With PBEsol, we obtain for trigonal CoNi3SiGe (P3m1) a lattice constant a of 3.901 Å, a lattice constant c of 4.974 Å, a density of 8.505 g/cm³ and a mean distance to the nearest neighbour of 2.320 Å.

Calculations on Cu3SbTe4 (I-42m) (+2% biaxial strain in the (001) plane) with r²SCAN yield a lattice constant a of 6.199 Å, a lattice constant c of 11.79 Å, a density of 6.033 g/cm³, a mean distance to the nearest neighbour of 2.611 Å, a shortest distance from Sb to its first shell of neighbours of 2.855 Å and a longest distance from Sb to its first shell of neighbours of 2.855 Å.